{"compound": "product complex (PC) for the silylation RhCl3(g) + SiHCl3(g) → Rh(SiCl3)Cl2(g) + HCl(g)", "system": "singlet", "method": "ωB97X-D3(BJ)", "Hirshfeld group charge Q of the atoms originating from the first reactant [e]": -0.12}